Calculated properties

formula & symmetry & method & elastic shear modulus [GPa] & modulus of elasticity in tension [GPa] \\
\hline
hexagonal Lu3Ru9Be2B4 & P6/mmm & r2SCAN & 66.8 & 181 \\